Ta-substituted α-Ga2O3 (R-3c) ([Ta] = 1.3×10²¹ cm⁻³, 3.12% of Ga sites), periodic array of neutral dopants, at the undoped r2SCAN lattice, site symmetry 1 by r2SCAN (remark: not checked against measurements; another form is close in energy, and other methods may prefer it) → mean linear lattice strain if the cell were freed 0.562 %, lattice strain along c if the cell were freed 0.518 %, lattice strain perpendicular to c if the cell were freed 0.584 %, linear lattice strain per dopant density 4.34 Å³, calculated change in the band gap from the dopants' lattice strain alone -0.190 eV